Simulation summary

Q: What does PBEsol+SOC give for CeCoGe [P4/nmm]?
A: The magnetic moment is 0.40 μB/atom.

Task: estimate the DFT (PBEsol) result for Al2 Ba1 Mg6 [No. 123].
Answer: formation energy -0.08 eV/atom

Task: estimate the r2SCAN meta-GGA result for Mg2 Se4 Te1 Zn3 [No. 160].
Answer: electron effective mass 0.15 m_e

Q: What does r2SCAN meta-GGA give for As2 Ga1 In5 N3 P1 [No. 8]?
A: The theoretical band gap is 0.00 eV.

Q: What does r2SCAN meta-GGA give for Pd$_{Ni}$ (4-fold site) in Ca2 Ga1 Ni3 Si4 [No. 21] (1 out of 9)?
A: The lattice constant a is 5.636 Å, the lattice constant b is 5.628 Å, the lattice constant c is 9.894 Å, the mean distance from the doped site to its 4 nearest neighbours is 2.562 Å and the change in volume per atom is 1.165 %.

Task: estimate the optPBE-vdW result for In substituting for Sn in AgCu2SnSe4 [I-42m] (1 in 4).
Answer: density of states within about 0.4 eV of the Fermi level 0.550 states/eV per atom

Q: What does r2SCAN meta-GGA give for Cd$_{Ag}$ (next to 12 Ag) in Ag7 Ni1 [No. 225] (1 out of 28)?
A: The density of states within about 0.4 eV of the Fermi level is 0.343 states/eV per atom.

Q: What does HSE03 give for 4H-Ag?
A: The density of states within about 0.4 eV of the Fermi level is 0.247 states/eV per atom.